Calculated properties

1. Fe2Ga2S5 (space group P-3m1, trigonal), +2.4% uniaxial strain along [11-20]: rVV10 (remark: not the ground state) net magnetic moment μ 0.79 μB per atom
2. AgAu3Ca8 (space group P422, tetragonal): PET-MAD-S 1.6 (machine-learned potential) elastic tensor component C44 11.57 GPa, ν_H 0.309, longitudinal sound velocity v_l (polycrystalline) 3.408 km s⁻¹, polycrystalline transverse sound velocity 1.792 km s⁻¹, Debye temperature Θ_D from the average sound velocity 192.5 K
3. BCRh6Sm2 (space group Fm-3m, cubic): DFT (r2SCAN) (remark: doubtful: the cell isn't fully relaxed) cell volume per atom 14.9 Å³/atom
4. c-Zr3N4 (space group I-43d), +0.5% biaxial strain in the (110) plane: PET-OMat-S (machine-learned potential) ΔE vs. the undeformed cell 0.606 meV per atom, average of the two in-plane principal stresses (tension taken as positive) 1.771 GPa
5. C8Ge3Mo2Ti3 (space group P3m1, trigonal): SCAN density of states within about 0.4 eV of the Fermi energy 0.312 states/eV per atom
6. ordered Ba0.5Ca0.5Au (space group P4/mmm, tetragonal): DFT (PBEsol) lowest optical phonon frequency at Γ (imaginary shown as negative) 58.44 1/cm, ab-plane electron-phonon resistivity at 300 K 21.75 μΩ-cm, c-axis ρ_e-ph at 300 K 22.34 μΩ-cm, electron-phonon interaction constant lambda 0.421, electron mean free path at 300 K 6.594 nm
7. TlScF6 (space group R-3), at 20 GPa: DFT (r2SCAN) calculated smallest direct gap 4.919 eV
8. Sc4HfRu (space group P4/mmm): DFT (PBEsol) basal-plane resistivity scaling figure of merit (ρ_0λ) 13.05 10⁻¹⁶ Ω m², ρ_0λ along c 23.10 10⁻¹⁶ Ω m², ν_H 0.291, longitudinal sound velocity v_l (polycrystalline) 4.569 km s⁻¹, polycrystalline transverse sound velocity 2.482 km s⁻¹, Debye temperature Θ_D from the average sound velocity 298.8 K